## AlCo2Fe2NbSnZr(001) slab in P-4m2
r2SCAN+rVV10 results
surface energy: 2.11 J m⁻²

## NiTiW2 in Pmm2
r2SCAN results
remark: the magnetic order is undecided
largest site-resolved magnetic moment: 0.27 μ_B
saturation magnetic polarisation J_s: 0.00 T
Fermi-level spin polarization magnitude: 0.00 %
E(lowest non-FM order) − E(FM): 0.0 meV per magnetic atom

## La3MoS6 in Pmc21
r2SCAN+rVV10 results
computed E_g^dir: 0.57 eV

## BiInNb3 in P4mm
r2SCAN+rVV10 results
formation energy: -0.03 eV atom⁻¹

## InIrO in P4/nmm
r2SCAN results
computed energy gap: 0.00 eV

## CoNi2P in C2
r2SCAN+rVV10 results
volume per atom: 10.5 Å³/atom

## N3Nb2 in P-4m2
r2SCAN results
D_calc: 7.36 g cm⁻³
energy above the convex hull of competing phases: 26 meV per atom
E_coh: 6.56 eV atom⁻¹
electronic density of states at the Fermi level N(E_F): 0.23 per eV per atom

## Fe2P-type GePd2
PBEsol results
formation energy: -0.58 eV atom⁻¹